With PBEsol, we obtain for tetragonal Rh2CuAl3 in No. 123 a B0 of 180 GPa.

With PET-MAD-S 1.6 (machine-learned potential), we obtain for orthorhombic Sr4Ag3Ga in No. 25 (same cell size and shape as Sr4Zn3Ga) a B0 of 35 GPa.

With HSE06, we obtain for orthorhombic Pt5Cu3 in No. 65 a B0 of 215 GPa.

With HSE06, we obtain for triclinic CdAuF5 in No. 2 a B0 of 20 GPa.

With MACE-MPA-0 (machine-learned potential), we obtain for monoclinic PdAg in No. 11 a B0 of 106 GPa.

With r2SCAN, we obtain for trigonal In4B2As5Sb in No. 156 a B0 of 63 GPa.

Calculations on hexagonal Au2PbGa2 in No. 194 with MACE-MPA-0 (machine-learned potential) yield a B0 of 57 GPa.

Calculations on orthorhombic Mg2Al in No. 63 with PBEsol yield a B0 of 48 GPa.

With PBEsol, we obtain for IrPd5Si3 in I-4m2 a B0 of 197 GPa.

Calculations on Tl3TeO3F3 in R3 with SevenNet-0 (machine-learned potential) (remark: doubtful: it relaxed to a cell whose proportions differ from the given one's by over 8%) yield a B0 of 26 GPa.

With MACE-MPA-0+D3(BJ) (machine-learned potential), we obtain for monoclinic Al2Te2S3 in No. 12 a B0 of 13 GPa.

With PBEsol, we obtain for Fe4Al3Ge in P4/mmm a B0 of 199 GPa.

Calculations on monoclinic Y3Hg4Al2 in No. 12 with PET-OMat-S (machine-learned potential) yield a B0 of 68 GPa.

With PET-MAD-S 1.6 (machine-learned potential), we obtain for trigonal Hf2Au4Cd3 in No. 164 a B0 of 110 GPa.

With PET-OMat-S (machine-learned potential), we obtain for Co2Pt3Cu2 in R3m a B0 of 187 GPa.

Calculations on LaNa2BiS4 in P2/m with MACE-MPA-0 (machine-learned potential) yield a B0 of 37 GPa.